Calculations on carbon at the silicon position next to the oxygen vacancy (C_Si–V_O) in α-quartz silica (P3₂21) (charge +1, spin 1/2, about C1 symmetry, nucleus: O with 2 Si at 1.62 Å, 1.62 Å from the atom with the most spin, the lower in isotropic coupling's size of 2 such) with r2SCAN on HSE06 geometries (remark: this charge is never the stable one; in a test radical the isotropic part was over 25% off the all-electron value) yield an isotropic ¹⁷O HFCC of -91.3 MHz and an electron–nuclear dipolar coupling constant T for ¹⁷O (A∥ = A_iso + 2T) of -7.49 MHz.
Calculations on titanium at the hafnium position (Ti_Hf) in baddeleyite-type hafnium oxide (charge -2, spin 1, about C1 symmetry, nucleus: O with 3 Hf at 2.09 to 2.21 Å and 1 Ti at 2.26 Å, 2.26 Å from the atom with the most spin) with r2SCAN on HSE06 geometries (remark: in a test radical the isotropic part was over 25% off the all-electron value) yield an isotropic ¹⁷O HFCC of -0.45 MHz and an electron–nuclear dipolar coupling constant T for ¹⁷O (A∥ = A_iso + 2T) of -1.31 MHz.